First-principles data

Q: What does GGA-PBEsol give for Zr3TiAg2Cu2 (I4mm)?
A: The volume is 17.4 Å³/atom.

Task: estimate the HSE result for MgFe2O3 (C2/m) (at 4.5 GPa) (remark: not the ground state; doubtful).
Answer: volume 9.6 Å³/atom